single Mg adatom on suspended graphene containing a triple vacancy, where it lands, in a periodic sheet of 69 atoms by r2SCAN+rVV10 => work function (on the atom's side) 3.79 eV
Mo(111) slab with an AlCl adsorbate layer, 1.2 nm² cell by rev-vdW-DF2 => work function (2.5 per nm²) 4.77 eV, mean Bader charge per adsorbate (2.5 per nm²) 0.08 e, work function (3.3 per nm²) 4.88 eV, mean Bader charge per adsorbate (3.3 per nm²) 0.12 e, work function (4.2 per nm²) 4.93 eV, mean Bader charge per adsorbate (4.2 per nm²) 0.18 e
clean Pnma-NiSi(010) (shortest cell edge along b), 1.13 nm² cell by r2SCAN+rVV10 => work function 4.78 eV
an adlayer of CH on Ru(10-11), 0.93 nm² cell by rev-vdW-DF2 => work function (9.7 per nm²) 4.38 eV, mean Bader charge per adsorbate (9.7 per nm²) -0.50 e, work function (11.9 per nm²) 4.15 eV, mean Bader charge per adsorbate (11.9 per nm²) -0.45 e, work function (15.1 per nm²) 3.85 eV, mean Bader charge per adsorbate (15.1 per nm²) -0.42 e
an adlayer of atomic F on Ir(111), 1.03 nm² cell by rev-vdW-DF2 (remark: at best metastable in rev-vdW-DF2; a forced packing, past saturation) => work function (21.3 per nm²) 8.57 eV, mean Bader charge per adsorbate (21.3 per nm²) -0.43 e
bare W(110), full inhibitor layer of aniline (bound by aniline → C6H6N* + ½ H2), 1.48 nm² cell, 2.0 molecules per nm² by r2SCAN+rVV10 (remark: the full layer's count is a toss-up) => work function 3.20 eV
epitaxial Fe strained to the in-plane lattice of Cu(111), 1 monolayer by r2SCAN+rVV10 => work function 4.91 eV, shortest distance from the first layer to substrate Cu 2.57 Å, Bader charge per atom of the first layer 0.09 e, magnitude of the top layer's Hirshfeld spin moment per atom 2.93 μB, top layer's d-band centre relative to the Fermi level -1.30 eV
epitaxial Pd strained to the in-plane lattice of Ag(110), 1 monolayer by r2SCAN+rVV10 => work function 4.67 eV, shortest distance from the first layer to substrate Ag 2.68 Å, Bader charge per atom of the first layer -0.15 e, magnitude of the top layer's Hirshfeld spin moment per atom 0.00 μB, top layer's d-band centre relative to the Fermi level -1.45 eV
an adlayer of Cp on Si-terminated CoSi2(111), 1.12 nm² cell by rev-vdW-DF2 (remark: lies above a mixture of thinner and denser layers in rev-vdW-DF2; the thin slab's top layer has slid) => work function (4.5 per nm²) 3.94 eV, mean Bader charge per adsorbate (4.5 per nm²) -1.07 e
epitaxial Re strained to the in-plane lattice of Ti(0001), 3 monolayers by r2SCAN+rVV10 (remark: the slab's magnetism may be an artefact) => work function 4.93 eV, shortest distance from the first layer to substrate Ti 2.56 Å, magnitude of the top layer's Hirshfeld spin moment per atom 0.00 μB, top layer's d-band centre relative to the Fermi level -0.51 eV
an adlayer of atomic O on N/Ti-terminated TiN(100), 1.07 nm² cell by rev-vdW-DF2 (remark: the surface itself rearranges; may be far too high, as forms that rebuild the surface were set aside) => work function (11.2 per nm²) 6.49 eV, mean Bader charge per adsorbate (11.2 per nm²) -0.85 e
surface-bound CH on the mixed Al/Co-terminated (110) plane of CoAl, 0.91 nm² cell by rev-vdW-DF2 (remark: the program warned about an electronic state) => work function (6.6 per nm²) 4.09 eV, mean Bader charge per adsorbate (6.6 per nm²) -0.99 e, work function (8.8 per nm²) 3.77 eV, mean Bader charge per adsorbate (8.8 per nm²) -0.97 e, work function (11.0 per nm²) 4.05 eV